DFT results

With DD-PBE0 on HSE06 geometries, we obtain for vanadium substituting for silicon complexed with the carbon vacancy in 4H-silicon carbide (P6_3mc, no. 186) (4H polytype, charge 0, spin 1/2, on the hexagonal site of C and the hexagonal site of Si, about Cs symmetry, nucleus: C with 3 Si at 1.86 to 1.89 Å and 1 V at 2.05 Å, 2.05 Å from the atom with the most spin, mean of 2 alike) an isotropic ¹³C hyperfine coupling a of -19.7 MHz, an axial ¹³C hyperfine coupling b (A∥ = a + 2b) of -0.46 MHz and a net spin on the atom (in its Voronoi cell) of -0.013 electrons. With transition-state theory on ωB97M-V//r2SCAN+rVV10, we obtain for the reaction O-Mn(C5H5)* + H2 → O-MnH* + CpH (co-reactant's ligand exchange; following O-H* + MnCp2 → O-Mn(C5H5)* + CpH; the grafted Mn is bonded to one O and one OH of the surface) on hydroxylated α-cristobalite SiO2(101) with 4.9 single silanols per nm² (1.63 nm² supercell) (remark: r2SCAN+rVV10 missed its lab check on barriers; a lower path may exist; a second program differs on some of this step's energies; the reference surface isn't in its lowest form; the reference surface relaxed to a lower form) a log10 of the rate of crossing the barrier in s⁻¹ (from the gas at 1 Torr, per free site, 100 °C) of -13.3, a log10 of the rate of crossing the barrier in s⁻¹ (from the gas at 1 Torr, per free site, 200 °C) of -9.7, a log10 of the rate of crossing the barrier in s⁻¹ (from the gas at 1 Torr, per free site, 300 °C) of -7.4 and a log10 of the rate of crossing the barrier in s⁻¹ (from the gas at 1 Torr, per free site, 400 °C) of -5.8. Calculations on interstitial phosphorus in nickel monosilicide (Pnma, no. 62) (metastable kick-out configuration, P on an Ni site with the Ni atom pushed out, 3 Ni and 4 Si neighbours, Ni relaxed off-lattice, 0.54 Å from nearest ideal Ni site) with r2SCAN+rVV10 on rescaled r2SCAN geometries (remark: not checked against measurements; the lowest interstitial has a host atom off its site, which may take a high barrier to reach) yield a relative energy (above r2SCAN's most stable site, which has P next to 5 Ni and 2 Si, one Si atom moved from its own site to a site of Ni, host Ni displaced off the lattice sites; without zero-point energy) of 0.02 eV. With LAK ΔSCF on r2SCAN geometries, we obtain for an In atom (with a share of the trapped electrons; neighbours O at 2.15, 2.15, 2.18, 2.21 and 2.45 Å; nearest metal In at 2.86 Å; 2.67 Å from the defect) at interstitial H (charge -1; as a hydroxyl; nearest metals In at 2.4 Å, In at 2.5 Å, In at 2.7 Å, In at 2.9 Å and In at 2.9 Å) in In2O3 in the amorphous phase (remark: not checked against measurements; a learned potential made the glass; it may ionize in a larger cell; metals trap two of the electrons, and in HSE06 such forms are almost never as stable as charge +1; includes a lasting rearrangement of the glass; without the cell's charged background, about 0.2 eV higher per unit of positive charge) a core-level In 3d binding-energy shift (relative to its element's mean in the defect-free film) of -0.81 eV. With harmonic transition-state theory on r2SCAN+rVV10//rev-vdW-DF2, we obtain for the reaction Mo(CH2CHCH2)Cp(CO)2* → Mo(cyclo[CCHCHCHCH])(CH2CHCH2)(CO)2* + H* on Mo(110) precovered with 11.4 O per nm² (1.75 nm² cell) (remark: the same calculation in rev-vdW-DF2 missed its lab check on clean surfaces' barriers; the layer has a lower arrangement that the search missed; the layer rearranges into a higher form than its reference, and a lower one may exist; may be too fast, as any rise to the separated fragments isn't counted) a log10 of the reaction probability per collision from the gas (300 °C, if the layer doesn't block it) of -6.4. With r2SCAN+rVV10, we obtain for a near-interface Si dangling bond backed by three O, SiO2 on Si(110) (4.3 Å into the amorphous SiO2 from interface 2, total charge 0, reaction: Si• + H2O → Si-OH + H) (remark: one path at one site in one model; an end point may not be fully relaxed; the path dips below its end; not checked against measurements) a reaction energy (final less initial state) of -0.45 eV. Calculations on rhenium diffusion via vacancies in titanium disilicide (Cmcm, no. 63) (replacing titanium, paired with a titanium vacancy, with a < c < b) with optB86b-vdW on r2SCAN geometries (remark: not checked against measurements; an upper bound; activation energies built on it missed their lab check) yield a migration barrier (along [001]) of 4.65 eV, a upper bound on the migration barrier (within the (010) plane) of 5.22 eV, a upper bound on the migration barrier (in all three dimensions) of 6.56 eV and a top of the highest hop in which the guest moves (above the lowest guest-vacancy pair) of 4.01 eV. With r2SCAN+rVV10//rev-vdW-DF2, we obtain for the surface reaction SiI3_ads → SiI2_ads + I_ads on tetragonal MoSi2(110) terminated by both Mo and Si atoms (remark: not checked against measurements) a reaction energy (each species adsorbed separately) of -0.19 eV. With DD-PBE0 on HSE06 geometries, we obtain for niobium substituting for zirconium complexed with the oxygen vacancy in monoclinic zirconia (P2_1/c, no. 14) (charge -2, spin 1/2, on the O site with 4 Zr at a mean 2.21 Å, about C1 symmetry, nucleus: O with 2 Zr at 2.02 to 2.04 Å and 1 Nb at 2.07 Å, 2.07 Å from the atom with the most spin) (remark: the sign means little, as η is near 1) a quadrupole coupling eQVzz/h of ¹⁷O of 0.84 MHz. Calculations on an O atom (of a hydroxyl; neighbours Ga at 1.93 Å (which has 4 O), In at 2.33 Å (6 O), In at 2.60 Å (6 O); H at 0.973 Å; 0.97 Å from the defect) at interstitial H (charge +1; as a hydroxyl; nearest metals Ga at 2.4 Å, Zn at 2.7 Å, In at 2.7 Å, Ga at 2.8 Å and In at 3.2 Å) in amorphous InGaZnO_x (In/Ga/Zn molar ratio 3/2/1) with r2SCAN with half a core hole (remark: such values missed their lab check; a learned potential made the glass) yield a shift of the onset of the O K-edge absorption (relative to the same atom without the defect) of 2.22 eV and a shift of the centroid of the O K-edge absorption (relative to the same atom without the defect) of 1.22 eV. With HSE, we obtain for titanium substituting for magnesium complexed with the magnesium vacancy in rocksalt magnesium oxide (charge +1, spin 1/2, about Cs symmetry, nucleus: Ti with 6 O at 1.87 to 2.11 Å, part of the defect, 4.57 Å from the atom with the most spin) (remark: transition-metal guests' couplings missed their lab check; HSE06, which gave the structure, may spread the hole too far) a principal ⁴⁷Ti hyperfine value (smallest in size) of 0.01 MHz, a principal ⁴⁷Ti hyperfine value (middle in size) of 0.02 MHz, a principal ⁴⁷Ti hyperfine value (largest in size) of -0.10 MHz and a core-polarization part of the isotropic ⁴⁷Ti hyperfine coupling of -0.04 MHz. With HISS, we obtain for a threefold-coordinated Ge atom with one dangling bond and three Ge neighbours, near the interface between SiO2 and Ge(001) (1.1 Å into the Ge from interface 2, total charge +1, reaction: Ge-H → bare Ge + H in a nearby bond) (remark: one path at one site in one model; the products have a lower arrangement; a carrier stays in the bands, so the reacting atoms have another charge; not checked against measurements) a reverse barrier of 0.68 eV and a reaction energy (final less initial state) of 1.59 eV. With DD-PBE0 on HSE06 geometries, we obtain for yttrium substituting for lanthanum in hexagonal lanthanum oxide (charge +1, spin 1/2, about C1 symmetry, nucleus: La with 7 O at 2.32 to 2.80 Å, 2.8 Å from the atom with the most spin) a net spin on the atom (in its Voronoi cell) of -0.004 electrons. With HSE, we obtain for platinum substituting for scandium in cubic scandium oxide (Wyckoff position 24d, coordinated by 6 O at an average distance of 2.12 Å) (remark: a charge may not be stable; the carriers may be the host's own) a highest stable charge of 3 e. With r²SCAN, we obtain for calcium substituting for gallium complexed with titanium substituting for gallium in monoclinic gallium oxide (most stable geometry for each charge state) (remark: not checked against measurements) a lowest principal value of the elastic dipole (positive if it expands the crystal) (charge 0) of 13.0 eV, a middle principal value of the elastic dipole (positive if it expands the crystal) (charge 0) of 14.8 eV and a highest principal value of the elastic dipole (positive if it expands the crystal) (charge 0) of 17.7 eV. Calculations on a free-standing 0.64 nm thick (111) film of Nb3Al (Pm-3n) (9 atomic layers, both faces Al-terminated) with PBEsol on rescaled r2SCAN geometries (remark: this method missed its lab check on elements' work functions) yield a work function of 3.99 eV. With HSE06 on r2SCAN geometries, we obtain for a Zn atom (bonded to 4 O; to 5 O without the defect; 1.99 Å from the defect) at an O vacancy (charge +2; the missing O was bonded to 2 Ga and 1 Zn; nearest metals Zn at 2.0 Å, Ga at 2.3 Å, Ga at 2.6 Å, In at 3.0 Å and Ga at 3.7 Å) in amorphous InGaZnO_x (In/Ga/Zn molar ratio 1/4/1) (remark: such values missed their lab check; a learned potential made the glass; includes a lasting rearrangement of the glass) a quadrupole coupling C_Q of ⁶⁷Zn of -16.1 MHz. With PBEsol ΔSCF on r2SCAN+rVV10 geometries, we obtain for an N atom (in a molecule with no bond to the surface; bonded to 2 N) of intact adsorbed benzotriazole on H-covered Ru(0001) (θ = 1 ML, fcc sites) (θ = 0.99 nm⁻²) (remark: not checked against measurements; a charge-transfer final state, so the main line may lie higher) a core-level N 1s binding-energy shift (relative to N bonded to 2 N in gaseous benzotriazole, after adding the adsorbate-free surface's work function) of -1.54 eV. Calculations on nitrogen substituting for oxygen complexed with nitrogen substituting for oxygen in ordered Hf0.5Zr0.5O2 (Pc, no. 7) (polar orthorhombic phase, Hf and Zr in alternate (001) planes, charge +3, spin 1/2, on the O site with 2 Hf and 1 Zr at a mean 2.11 Å and the O site with 2 Hf and 2 Zr at a mean 2.19 Å, about C1 symmetry, nucleus: Hf with 6 O at 1.96 to 2.35 Å and 2 N at 2.21 to 2.70 Å, 2.7 Å from the atom with the most spin) with DD-PBE0 on HSE06 geometries yield a net spin on the atom (in its Voronoi cell) of 0.031 electrons. Calculations on inward migration of N at the ScSi(010) surface with Sc termination (c < a < b axes, N loading 5.2 atoms/nm² (3 per cell), one atom—the most weakly bound—going from its preferred surface site to its preferred site ≤ 2.15 Å deep, rest of the layer on the surface) with r2SCAN+rVV10 + harmonic transition-state theory on rescaled rev-vdW-DF2 geometries and vibrations (remark: not checked against measurements; a lower route may have been missed) yield a log10 of the rate constant in s⁻¹ (200 °C) of 6.9, a log10 of the rate constant in s⁻¹ (300 °C) of 7.9 and a log10 of the rate constant in s⁻¹ (400 °C) of 8.6. With r²SCAN, we obtain for an O atom (bonded to 2 In and 1 Ga; to 3 In and 1 Ga without the defect; 3.07 Å from the defect) at an O vacancy (charge +2; the missing O was bonded to 3 In and 1 Ga; nearest metals In at 2.0 Å, In at 2.1 Å, Ga at 2.3 Å, In at 2.5 Å and Ga at 3.3 Å) in non-crystalline In-Ga oxide of metal composition In:Ga = 1:1 (remark: not checked against measurements; a learned potential made the glass; without the cell's charged background, about 0.2 eV higher per unit of positive charge; with the core hole its sign may differ) an initial-state O 1s binding-energy shift (relative to its element's mean in the defect-free film) of 0.46 eV and an initial-state O 1s binding-energy shift (relative to the same atom without the defect) of 0.05 eV. With RPBE//rev-vdW-DF2, we obtain for CCHCH2CCCHCHC(a) → CCH2CHC(a) + CCHCHC(a) on oxygen-precovered rhodium (211) at 5.6 O nm⁻² (supercell area of 1.07 nm²) (remark: the layer rearranges into a higher form than its reference, and a lower one may exist; the barrier may be too high, as the path starts above the reactants' lowest state; the saddle has no imaginary mode on a rigid slab; the surface itself rearranges; the search may have missed a lower arrangement of the layer) a reverse activation barrier from the separately adsorbed products of 1.60 eV. With LAK on r2SCAN geometries, we obtain for a Zn atom (bonded to 4 O; 3.16 Å from the defect) at an O vacancy (charge 0; the missing O was bonded to 4 Zn; nearest metals Zn at 1.6 Å, Zn at 1.7 Å, Zn at 1.9 Å, Zn at 2.4 Å and Zn at 3.1 Å) in amorphous Ga-Zn oxide (Ga:Zn = 1:5) (remark: such values missed their lab check; a learned potential made the glass; the sign means little, as η is near 1) a quadrupole coupling C_Q of ⁶⁷Zn of -17.3 MHz. With DD-RSH-CAM, we obtain for Ag on B's site in cubic BAs (F-43m) a zero phonon line (electron capture at charge 0) of 0.91 eV, a relaxation energy (electron capture at charge 0) of 0.10 eV, a mean phonon energy (electron capture at charge 0) of 69 meV, a lower bound on the Huang Rhys factor (electron capture at charge 0) of 1.5, a classical barrier to nonradiative capture (electron capture at charge 0) of 1.55 eV and an emission peak if radiative (electron capture at charge 0) of 0.80 eV. Calculations on lanthanum substituting for titanium in titanium monosilicide (Pnma, no. 62) with optB86b-vdW on r2SCAN geometries (remark: not checked against measurements) yield a solution energy (against bulk La and bulk Ti) of 3.05 eV. Calculations on the reaction cyclo[CCHCHCHCHCHCHCH]* → CHCHCHCHCHCCHCH* on Al/Cu-terminated η2-CuAl(001) (axes b < c < a) with rev-vdW-DF2 (remark: this method missed its lab check) yield an activation barrier from the adsorbed reactant of 1.26 eV. Calculations on the etch step (*Si)2(*SiCl)SiCl → the surface without it + SiCl2(g) (SiCl2 leaving, with its neighbour's Cl; doped with P; P in place of a subsurface Si, two bonds from the site) on Cl-terminated Si(100)-(2×1) (one Cl per dimer atom) (cell area 1.18 nm²) with r2SCAN+rVV10 (remark: a state is metallic, and so sensitive to the k-mesh; for the first to leave a perfect terrace; for very heavy doping, and the dopant's effect is uncertain by about 0.1 eV) yield a zero-point correction to the reaction energy (to the separated products) of -0.12 eV. With r²SCAN, we obtain for oxygen substituting for nitrogen complexed with scandium substituting for aluminum in wurtzite aluminum nitride (P6_3mc, no. 186) (most stable geometry for each charge state) (remark: not checked against measurements) a lowest principal value of the elastic dipole (positive if it expands the crystal) (charge 0) of 7.8 eV, a middle principal value of the elastic dipole (positive if it expands the crystal) (charge 0) of 10.3 eV and a highest principal value of the elastic dipole (positive if it expands the crystal) (charge 0) of 12.2 eV. With PBEsol at r2SCAN's lattice, we obtain for carbon substituting for arsenic complexed with tin substituting for gallium in ZB gallium arsenide (0 charge state, C_3v configuration) a mean distance from C to 3 Ga neighbours (for the defect's C, 64-site cell, one k-point) of 2.053 Å. With PBEsol on r2SCAN geometries, we obtain for an B atom dissolved interstitially in amorphous Ti38B25N37 (starting positions at the largest voids, after relaxation, mean over sites) (remark: the same calculation in r2SCAN missed its lab check; a learned potential made the glass; single hops understate the barrier to diffusion) a barrier of the easiest single hop of 1.11 eV and a solution energy at the easiest hop's saddle (against bulk B) of 1.24 eV. Calculations on cobalt disilicide (Fm-3m, no. 225) (C1 fluorite lattice, fully relaxed shear along [1-10] on the (110) plane) with r²SCAN (remark: not checked against measurements; in r2SCAN an instability sets in before the peak) yield an engineering shear strain at the peak stress of 50.5 %. With PW6B95-D3(BJ)//ωB97X-D3(BJ), we obtain for the pre-reaction complex for the gas-phase abstraction reaction Al(CH3)3 + NH2 → Al(CH2)(CH3)2 + NH3 (doublet state) (remark: not checked against measurements) an enthalpy at 298 K relative to the separated reactants of -132.8 kJ/mol.